First-principles data

Compound & Theory & Remark & Calculated band gap (tail states included) [eV] \\
\hline
amorphous Al$_{0.57}$Si$_{0.37}$La$_{0.06}$O$_{0.896}$N$_{0.526}$ & r²SCAN & a learned potential made the glass & 3.087 \\
amorphous 71.8SiO$_2$-18.6Ta$_2$O$_5$-9.6Sc$_2$O$_3$ (mol%) & HSE & a learned potential made the glass & 5.128 \\